Simulation summary

Q: What does r2SCAN+rVV10 give for BaTe(100) (Fm-3m)/MgIn₂S₄(100) (Fd-3m)?
A: The W_sep is 0.374 J/m², the smallest cross-interface atomic separation is 2.90 Å and the interface dipole is -1.22 eV.

Task: estimate the r2SCAN+rVV10 result for BaF₂(111) (Fm-3m)/AlGa₃N₄(010) (Cm) [wurtzite (11-20)].
Answer: W_sep 1.19 J/m², smallest cross-interface atomic separation 1.78 Å and interface dipole -1.77 eV

Task: estimate the r2SCAN+rVV10 result for RbF(100) (Fm-3m)/InGaO₃(0001) (P6₃/mmc).
Answer: W_sep 0.439 J/m², smallest cross-interface atomic separation 1.82 Å and interface dipole -1.21 eV

Q: What does r2SCAN+rVV10 give for Fm-3m SrS(100) on I4/mcm RbN3(001)?
A: The W_sep is 0.507 J/m², the smallest cross-interface atomic separation is 2.71 Å and the interface dipole is 0.183 eV.

Q: What does r2SCAN+rVV10 give for a TiN(001)/YPO₄(100) (zircon type) stack (remark: this method failed a lab check: a work of adhesion's change between two substrates)?
A: The W_sep is 0.790 J/m², the work of adhesion (limited to the metal's work of cohesion) is 0.792 J/m² and the angle of contact is 124 degrees.

Q: What does r2SCAN+rVV10 give for I41md TaAs(103) on Fm-3m CdF2(110), fit 3 (remark: this method failed a lab check: work of separation)?
A: The W_sep is 1.05 J/m².

Task: estimate the r2SCAN+rVV10 result for F-43m ZnSe(110) on Pnma YScO3(100), fit 2.
Answer: W_sep 1.16 J/m², smallest cross-interface atomic separation 1.97 Å and interface dipole 1.12 eV

Task: estimate the r2SCAN+rVV10 result for Fm-3m KCl(100) on P4mm PbTiO3(100).
Answer: W_sep 0.411 J/m², smallest cross-interface atomic separation 2.59 Å and interface dipole -0.498 eV

Task: estimate the r2SCAN+rVV10 result for Ag(111) (Fm-3m)/W₂C(010) (Pbcn).
Answer: W_sep 2.89 J/m² and smallest cross-interface atomic separation 2.23 Å

Q: What does r2SCAN+rVV10 give for CdS(0001)A (P6₃mc)/Ag₂BaSnSe₄(010) (I222)?
A: The W_sep is 0.647 J/m², the smallest cross-interface atomic separation is 2.50 Å and the interface dipole is -0.375 eV.

Q: What does r2SCAN+rVV10 give for LaMg₃(100) (Fm-3m)/SrO(100) (Fm-3m) (remark: this method failed a lab check: work of separation)?
A: The W_sep is 1.38 J/m².

Q: What does r2SCAN+rVV10 give for ZnO(11-20) (P6₃mc)/HfS₃(001) (P2₁/m)?
A: The W_sep is 0.392 J/m², the smallest cross-interface atomic separation is 2.68 Å and the interface dipole is 0.821 eV.

Task: estimate the r2SCAN+rVV10 result for GeO₂(101) (P4₂/mnm)/SrGeTeO₆(0001) (P312).
Answer: W_sep 0.382 J/m², smallest cross-interface atomic separation 2.63 Å and interface dipole 0.932 eV

Q: What does r2SCAN+rVV10 give for P63mc ZnS(10-10) [4H polytype] on C2/m AlNbO4(001)?
A: The W_sep is 0.554 J/m², the smallest cross-interface atomic separation is 2.05 Å and the interface dipole is 0.655 eV.

Task: estimate the r2SCAN+rVV10 result for Fm-3m Al(100) on R-3 Mo3Te4(10-11).
Answer: W_sep 0.862 J/m², smallest cross-interface atomic separation 2.59 Å and work function of Al minus that of Mo₃Te₄ -0.772 eV

Task: estimate the r2SCAN+rVV10 result for SrIn₂P₂(10-10) (P6₃/mmc)/AlAs(110) (F-43m).
Answer: W_sep 0.420 J/m², smallest cross-interface atomic separation 2.75 Å and interface dipole -0.601 eV